Computed values

According to DFT (PBEsol), AlLaCaO4 (space group I4mm) has a bulk modulus of 168 GPa.

At the HSEsol level, a 2D sheet of SnGe5Te3Se3 shows a computed band gap of 1.0 eV.